Calculations on a Ge4S3Se5(100) slab (#5) (5.1 Å thick) with MACE-MPA-0 (machine-learned potential) yield a surface energy of 0.31 J/m2. Calculations on an epsilon-Ag3Sn(100) slab (7.2 Å thick) with PET-OMat-S (machine-learned potential) yield a surface energy of 0.55 J/m2. With PET-OMat-S (machine-learned potential), we obtain for a Cu6Ni(100) slab (#12) (12.6 Å thick) a surface energy of 1.65 J/m2. Calculations on a H6MgSr2(10-10) slab (#164) (4.7 Å thick) with GGA-PBEsol yield a surface energy of 0.80 J/m2.